DFT results

AlNO4 [I-4, #82], (100)-oriented surface, film thickness 6.9 Å by DFT-PBE -> average nearest-neighbor distance ⟨d_NN⟩ 1.411 angstrom, slab thickness between the outermost nuclei 8.394 angstrom, minimum interatomic distance 1.209 angstrom